Calculated properties

Compound  Symmetry  Case  Functional  Remark  Result
β-Ga2O3  C2/m  (V(O)–C(O)) defect complex, O site (4 × Ga, 1.87–2.08 Å) + O site (3 × Ga, 1.84–1.94 Å), q = +2  DFT-r2SCAN  such values missed their lab check, which had only other elements  initial-state Ga 2p binding-energy shift from the perfect crystal (one atom 1.7 Å from the defect's centre) 0.71 eV; initial-state Ga 2p binding-energy shift from the perfect crystal (one atom 2.4 Å from the defect's centre) 0.36 eV; initial-state Ga 2p binding-energy shift from the perfect crystal (one atom 2.7 Å from the defect's centre) 1.44 eV; initial-state Ga 2p binding-energy shift from the perfect crystal (one atom 2.8 Å from the defect's centre) 0.95 eV; initial-state Ga 2p binding-energy shift from the perfect crystal (one atom 3.0 Å from the defect's centre) 0.90 eV; initial-state Ga 2p binding-energy shift from the perfect crystal (one atom 3.2 Å from the defect's centre) 0.38 eV
CO2 adsorbed on α-cristobalite SiO2(101) with 4.9 Si-CH3 per nm²  -  molecularly adsorbed at 0.61 per nm²  rev-vdW-DF2//r2SCAN+rVV10  not checked against measurements; at best metastable, as a reacted form is lower in r2SCAN+rVV10  adsorption energy (negative if bound) -0.19 eV
otherwise Cl-covered Ge(001)-2×1  -  reaction SiH4(g) → SiH3* + H* (dissociative adsorption) at the two atoms of one dimer (bare Ge and bare Ge), 2.56 nm² cell  transition-state theory on HSE06-D3(BJ)//r2SCAN+rVV10  r2SCAN+rVV10 missed its lab check on barriers; the adsorbed state is at another site  log10 of the rate constant of crossing the barrier in s⁻¹ (from the adsorbed state, 300 °C) 7.1; log10 of the rate constant of crossing the barrier in s⁻¹ (from the adsorbed state, 400 °C) 8.1; log10 of the rate constant of crossing the barrier in s⁻¹ (from the adsorbed state, 500 °C) 8.8
P at the fcc Ir Σ9 (221)[1-10] symmetric tilt GB  -  on an Ir site in the boundary plane, one solute per 0.89 nm²  DFT-r2SCAN  this method missed its lab check  segregation energy from a substitutional site in bulk Ir (negative if bound) -1.52 eV
the gas-phase dissociative electron attachment e⁻ + CoH → Co⁻ + H  -  -  B2GP-PLYP-D3(BJ)//ωB97X-D3(BJ)  not checked against measurements; the double hybrid and the other functionals disagree; spin-contaminated; an electronic state is unsure  thermochemical threshold energy at 0 K 0.98 eV
clean NiAl(110) slab  -  Br atom (in Br3Si; bonded to Si; one of 2 alike) of reacted SiBr4 (split into Br3Si (on Al and Ni) and Br (on Al and Ni)), adsorbate coverage of 1.08 per nm²  PBEsol ΔSCF on r2SCAN+rVV10 geometries  not checked against measurements; other products may be lower  core-level Br 3d5/2 binding-energy shift (relative to Br bonded to Si in gaseous SiBr4, after adding the adsorbate-free surface's work function) -2.47 eV
gas-phase reaction RuO4 + B(OH)(OSiH3)2 → RuO3(OB(OSiH3)2)(OH)  -  second reactant: a molecular model of boron's hydroxyl; surface modeled: silica  ωB97M-V//ωB97X-D3(BJ)  not checked against measurements  activation enthalpy at 298 K (from separated reactants, singlet path) 125.6 kJ/mol
BO adsorbed on Al-terminated γ-TiAl(110)  -  -  RPBE//rev-vdW-DF2  the same calculation in rev-vdW-DF2 missed its lab check  formation energy (against BH3(g), H2O(g) and H2(g)) -1.68 eV